Zr4Mo4SiGe3 in Pm / hybrid DFT (HSE06) / computed band gap 0.00 eV
tetragonal BaPPd2Sb in I4/mmm, No. 139, neutral vacancy on the Pd sublattice (next to 4 Sb), 30-atom host supercell / r²SCAN+SOC / electronic DOS in a window of about ±0.4 eV centered on the Fermi energy 0.406 states/eV per atom
BaLaAl2Ge2 in P-3m1, Ga substituting for Al, 1 in 8 / vdW-DF-cx (remark: doubtful: it includes the strain energy of another functional's geometry) / substitutional energy -0.21 eV
cubic calcium palladium sulfide (CaPd3S4) in Pm-3n, No. 223, neutral vacancy on the Ca sublattice, 32-atom host supercell / DFT (LDA) (remark: doubtful: the moment doesn't fit the electron count, so bands are partly filled on this k-mesh) / net spin magnetization integrated over the cell 1.316 Bohr magnetons / largest local magnetic moment (spin contribution) 0.052 Bohr magnetons